Computed values

With PET-MAD-S 1.6 (machine-learned potential), we obtain for Pb2Si3CGe4 (R3m) a G_VRH of 19.02 GPa, a Hill-averaged Young's modulus of 51.73 GPa, an elastic stiffness coefficient c11 of 75.21 GPa, an elastic stiffness coefficient c12 of 53.00 GPa, an elastic stiffness coefficient c13 of 46.17 GPa and an elastic stiffness coefficient c33 of 121.3 GPa.
In experiments on unstrained GaP0.5As0.5 (alloy, F-43m), the band gap is 2.05 eV. Calculations on ordered GaP0.5As0.5 (Cm) (-2% biaxial strain in the (100) plane) with LDA yield a computed energy band gap of 0.92 eV.